Simulation summary

Task: estimate the r2SCAN+rVV10 result for Al-doped, O-deficient tetragonal Hf₀.₅Zr₀.₅O₂ (P42/nmc) with Al on 6.25% of cation sites and compensating vacancies on 1.56% of O sites (coherent with the (111) plane of the polar phase at -1% biaxial strain, in its own most stable orientation, one SQS supercell (Hf₁₅Zr₁₅Al₂O₆₃)) (remark: the tetragonal cell is distorted, and is tetragonal only on average).
Answer: density 7.986 g/cm³ and effective polar phonon frequency 230 cm-1

Task: estimate the LDA on r2SCAN+rVV10 geometries result for a vacuum-separated HfO₂ (011) slab containing 7 cation planes and constructed from the non-centrosymmetric orthorhombic structure (space group Pca2_1) (bulk polarization along c, pristine surfaces) (remark: not checked against measurements).
Answer: energy of the crystal that it was cut from relative to the bulk monoclinic (P21/c) phase 48.6 meV per cation

Task: estimate the LAK on r2SCAN geometries result for an O atom (bonded to 1 In and 3 Zn at 1.90 to 2.37 Å) in amorphous In-Zn oxide (In:Zn = 1:2) (defect-free, quenched sample 2) (remark: such values missed their lab check; a learned potential made the glass).
Answer: quadrupole coupling C_Q of ¹⁷O -2.90 MHz

Task: estimate the RPBE//r2SCAN+rVV10 result for the reaction HBpin → C6H12BO2* + H* (by C-H scission, with the H going to the surface's N; HBpin = pinacolborane) on clean (100) surface of TiN (1.16 nm² surface unit cell) (remark: not checked against measurements).
Answer: reaction energy (from the separated reactants to the adsorbed products) 1.53 eV

Task: estimate the ωB97M-V//ωB97X-D3(BJ) result for the gas-phase dissociation Hf(GeH3)Cl3⁻ → Hf(GeH3)Cl2 + Cl⁻ (remark: not checked against measurements).
Answer: dissociation energy at 0 K 3.25 eV

Task: estimate the LAK on r2SCAN geometries result for an In atom (neighbours O at 2.09, 2.10, 2.15, 2.23 and 2.47 Å; nearest metal Ga at 3.27 Å; 4.6 Å from the defect) at an O vacancy (charge +1; the missing O was bonded to 4 Ga; nearest metals Ga at 1.9 Å, Ga at 2.1 Å, Ga at 2.4 Å, Ga at 2.4 Å and Ga at 3.2 Å) in In-Ga-O in the amorphous phase (In:Ga at. ratio 1:5) (remark: not checked against measurements; a learned potential made the glass; the isotropic part lacks core polarization; this form is never the stable one in HSE06).
Answer: isotropic ¹¹⁵In hyperfine coupling 83.0 MHz, principal ¹¹⁵In hyperfine value (smallest in size) 81.0 MHz, principal ¹¹⁵In hyperfine value (middle in size) 81.0 MHz and principal ¹¹⁵In hyperfine value (largest in size) 88.0 MHz

Task: estimate the HSE06-D3//r2SCAN+rVV10 result for SiCl₄ adsorbate on hydroxylated α-phase Al₂O₃(0001) with surface densities of 5.1 nm⁻² terminal OH and 5.1 nm⁻² bridging OH (coverage 0.73 per nm², reacted: split into SiOHCl3 (with OH from the surface, unbound) and Cl (on Al), 1 Si-Cl bond opened) (remark: not checked against measurements; other products may be lower).
Answer: reactive adsorption energy from the gas (negative if exothermic) -1.49 eV

Q: What does r2SCAN give for Ca-doped, O-deficient tetragonal Hf₀.₅Zr₀.₅O₂ (P42/nmc) with Ca on 6.25% of cation sites and compensating vacancies on 3.12% of O sites (coherent with the (111) plane of the polar phase at 0% biaxial strain, in its own most stable orientation, one SQS supercell (Hf₁₅Zr₁₅Ca₂O₆₂)) (remark: not checked against measurements; the tetragonal cell is distorted, and is tetragonal only on average)?
A: The shortest edge of the pseudocubic cell is 5.110 Å, the middle edge of the pseudocubic cell is 5.122 Å and the longest edge of the pseudocubic cell is 5.192 Å.

Q: What does rev-vdW-DF2 give for Si-terminated hexagonal MoSi₂(10-11) with adsorbed Mo(CO)₆ (remark: this method missed its lab check)?
A: The adsorption energy (negative if bound) is -0.40 eV and the formation energy (against Mo(s), CH4(g), H2O(g) and H2(g)) is 11.03 eV.

Task: estimate the ωB97M-V/SMD//B3LYP-D4 result for the aqueous cleavage of the Si-N bond of Si(NH2)3-N(SiH3)2 (a cluster model of silicon nitride) by HF with acetic acid (3 further explicit waters, etchant at 1 mol/L, its parts already together, associative path) (remark: this method missed its lab check).
Answer: electronic energy of the product complex relative to the separated reactants -184.1 kJ/mol

Task: estimate the PBE0-D3(BJ)//ωB97X-D3(BJ) result for gaseous ReOBr (name: bromooxorhenium) (remark: the singlet is spin-contaminated, so the true gap is probably about twice this).
Answer: electronic energy of the singlet relative to the triplet 0.35 eV

Task: estimate the harmonic transition-state theory on optB88-vdW//rev-vdW-DF2 result for the reaction Al(C2H5)2(acac)* → Al(C2H5)2* + acac* on Al-terminated RuAl(100) (acac: acetylacetonate) (remark: the same calculation in rev-vdW-DF2 missed its lab check on barriers; only an estimate, as no saddle converged).
Answer: log10 of the forward rate constant in s⁻¹ (200 °C) -5.3, log10 of the forward rate constant in s⁻¹ (300 °C) -1.9, log10 of the forward rate constant in s⁻¹ (400 °C) 0.5, log10 of the backward rate constant in s⁻¹ (300 °C, per site at unit coverages) 11.3 and log10 of the reaction probability per collision from the gas (300 °C) 0.0